DFT-r2SCAN run on zinc-blende-type AlN alloyed with B and Gd at cation fractions of 8.33% and 8.33%, respectively, cell and ions relaxed to zero stress, single Al40B4Gd4N48 SQS cell (remark: not checked against measurements) finished: a-axis lattice constant = 4.396 Å
DFT (LDA) run on layered hexagonal phase of AlN containing calcium at 16.7% and titanium at 16.7% of the cation sites, constrained to stay flat, on a wurtzite-phase (0001) template at +3% epitaxial strain, single quasirandom Al32Ca8Ti8N48 supercell (remark: not checked against measurements) finished: a-axis lattice constant = 3.326 Å, cell length c = 4.347 Å
DFT-PBEsol run on rock salt AlN with P on 8.33% of the anion sites, unstrained Al48P4N44 supercell (remark: not checked against measurements) finished: a-axis lattice constant = 4.156 Å
r2SCAN+rVV10 run on polar o-HfO2 co-doped on the cation sublattice with Al (6.25%) and W (3.12%), cell and ions relaxed to zero stress, single Hf29Al2WO64 SQS cell (remark: not checked against measurements) finished: a-axis lattice constant = 5.237 Å, cell parameter b = 4.983 Å, cell length c = 5.024 Å
r2SCAN+rVV10 run on polar orthorhombic (Pca21) HfO2 with Pr on 18.8% of the cation sites and compensating vacancies on 4.69% of the O sites, stress-free, one quasi-random Hf26Pr6O61 cell (remark: not checked against measurements; the polar phase is strongly distorted) finished: a-axis lattice constant = 5.273 Å, cell parameter b = 5.124 Å, cell length c = 5.170 Å
r2SCAN+rVV10 run on wz-GaN:Zn,Hf with 8.33% Zn and 8.33% Hf as percentages of all cation sites, (0001) epitaxial film, +2% biaxial strain, alloy modeled by one Ga40Zn4Hf4N48 SQS (remark: not checked against measurements) finished: a-axis lattice constant = 3.284 Å, cell length c = 5.124 Å
r2SCAN+rVV10 run on perovskite SrTiO3 with 4 Sr replaced by Ca in a supercell of 8 formula units, one SQS realization, (111) film epitaxially clamped to SrRuO3, SG P1, axes pseudocubic, a ≤ b ≤ c (remark: not checked against measurements) finished: a-axis lattice constant = 3.869 Å, unit-cell edge length b = 3.877 Å, unit-cell dimension c = 3.916 Å, unit-cell volume per formula unit (V/Z) = 58.73 Å³
RPBE run on hexagonal BeO (P63mc, no. 186), WZ phase finished: cell parameter a = 2.735 Å, cell length c = 4.441 Å
DFT (LDA) run on wurtzite-structure ZnO with 4.17% of its cation sites occupied by Mn, cell and ions relaxed to zero stress, single Zn46Mn2O48 SQS cell (remark: not checked against measurements) finished: a-axis lattice constant = 3.191 Å, cell length c = 5.162 Å
DFT-r2SCAN run on B1-phase ZnO with Al occupying 8.33% of the cation sites and 4.17% of the cation sites vacant for charge compensation, cell and ions relaxed to zero stress, single Zn42Al4O48 SQS cell finished: a-axis lattice constant = 4.242 Å
DFT (LDA) run on zinc blende AlN with Be on 4.17% of the cation sites and Si on 4.17% of the cation sites, stress-free, one quasi-random Al44Be2Si2N48 cell (remark: not checked against measurements) finished: a-axis lattice constant = 4.319 Å
r2SCAN+rVV10 run on perovskite-type SrZrO3 in which sodium replaces 1 of the strontium atoms and fluorine replaces 1 of the oxygen atoms in 8 formula units, most stable configuration found, stress-free, Pm symmetry, pseudocubic setting (a ≤ b ≤ c) (remark: not checked against measurements) finished: a-axis lattice constant = 4.088 Å, unit-cell edge length b = 4.095 Å, unit-cell dimension c = 4.100 Å, unit-cell volume per formula unit (V/Z) = 68.64 Å³, average inter-octahedral bond angle at the shared anions = 155.2 deg, largest cell-angle deviation Δθ_max from 90° = 0.4 deg
DFT (LDA) run on polar o-HfO2 co-doped on the cation sublattice with Mg (6.25%) and W (6.25%), cell and ions relaxed to zero stress, single Hf28Mg2W2O64 SQS cell (remark: not checked against measurements) finished: a-axis lattice constant = 5.172 Å, cell parameter b = 4.957 Å, cell length c = 4.986 Å
DFT (LDA) run on perovskite SrZrO3 with 2 Zr replaced by Hf in a supercell of 8 formula units, unstressed P21/m structure, one quasi-random configuration, a ≤ b ≤ c in pseudocubic notation (remark: not checked against measurements) finished: a-axis lattice constant = 4.042 Å, unit-cell edge length b = 4.055 Å, unit-cell dimension c = 4.055 Å, unit-cell volume per formula unit (V/Z) = 66.45 Å³, average inter-octahedral bond angle at the shared anions = 154.5 deg, largest cell-angle deviation Δθ_max from 90° = 0.6 deg
DFT-PBEsol run on (001)-oriented SrTiO3/SrHfO3 perovskite superlattice, 3/1 cation-layer sequence, fully relaxed, Pc symmetry, pseudocubic axes ordered a ≤ b (remark: not checked against measurements; its symmetry isn't settled) finished: a-axis lattice constant = 3.945 Å, unit-cell edge length b = 3.945 Å, unit-cell dimension c = 3.934 Å, unit-cell volume per formula unit (V/Z) = 61.21 Å³, average inter-octahedral bond angle at the shared anions = 166.5 deg, largest cell-angle deviation Δθ_max from 90° = 0.1 deg
DFT (LDA) run on BeO with 8.33% cation-site Zn doping in the layered-hexagonal (h-BN-type) phase, layers held planar, cell and ions relaxed to zero stress, single Be44Zn4O48 SQS cell (remark: not checked against measurements) finished: a-axis lattice constant = 2.739 Å, cell length c = 4.752 Å
DFT-PBEsol run on zincblende Al0.75Sc0.25N containing substitutional Ca (2.08 at.%, cation basis) and O (2.08 at.%, anion basis), cell and ions relaxed to zero stress, single Al35Sc12CaN47O SQS cell (remark: not checked against measurements) finished: a-axis lattice constant = 4.509 Å
DFT-PBEsol run on cubic rocksalt (B1) AlN with lithium and silicon substituting 2.08% and 4.17% of the cations, respectively, cell and ions relaxed to zero stress, single Al45Si2LiN48 SQS cell (remark: not checked against measurements) finished: a-axis lattice constant = 4.041 Å
DFT-PBEsol run on cubic rocksalt (B1) Al0.75Sc0.25N with zinc and zirconium substituting 8.33% and 8.33% of the cations, respectively, cell and ions relaxed to zero stress, single Al28Sc12Zr4Zn4N48 SQS cell (remark: not checked against measurements) finished: a-axis lattice constant = 4.248 Å
DFT-r2SCAN run on cubic rocksalt (B1) GaN with lithium and hafnium substituting 2.08% and 4.17% of the cations, respectively, cell and ions relaxed to zero stress, single Ga45Hf2LiN48 SQS cell (remark: not checked against measurements) finished: a-axis lattice constant = 4.240 Å
r2SCAN+rVV10 run on layered hexagonal phase of AlN containing lithium at 8.33% and titanium at 16.7% of the cation sites, constrained to stay flat, cell and ions relaxed to zero stress, single Al36Ti8Li4N48 SQS cell (remark: not checked against measurements) finished: a-axis lattice constant = 3.341 Å, cell length c = 4.132 Å
DFT-r2SCAN run on Si (P63/mmc), hexagonal-diamond structure finished: cell parameter a = 3.829 Å, cell length c = 6.337 Å
DFT-PBEsol run on zinc-blende-type AlN alloyed with Sr and Sn at cation fractions of 25% and 25%, respectively, cell and ions relaxed to zero stress, single Al24Sr12Sn12N48 SQS cell (remark: not checked against measurements) finished: a-axis lattice constant = 4.791 Å
DFT (LDA) run on rutile TiO2 with 4 Ti replaced by Mg and 8 by Sb in a supercell of 12 formula units, lowest-energy configuration found, zero stress, space group P42/mnm, axes of the ideal rutile cell with a ≤ b (remark: not checked against measurements) finished: a-axis lattice constant = 4.635 Å, unit-cell edge length b = 4.635 Å, unit-cell dimension c = 3.082 Å, unit-cell volume per formula unit (V/Z) = 33.10 Å³